First-principles data

formula & space group & system & theory & result \\
\hline
rhombohedral YCd2SbO6 & #146 & neutral Sb vacancy (V_{Sb}), 40-atom cell & r²SCAN+D3(BJ)-ATM & net spin moment of the cell 5 μB; largest spin moment on one atom 0.770 μB \\
orthorhombic Co2Pt2Cu(1 1 0) surface & #44 & 8.5 Å film & DFT (PBEsol) & surface energy 1.90 J/m² \\